| crystal | space group | method | result | measured |
|---|---|---|---|---|
| ordered ThNBr0.25Cl0.75 | I4mm, no. 107 | r²SCAN+SOC | calculated smallest direct gap 3.105 eV | - |
| AlMg | Pmmm, no. 47 | DFT (r2SCAN) | phonon-limited resistivity at 300 K 4.6 μΩ cm | AlMg (phase not stated): resistivity 38 μΩ cm |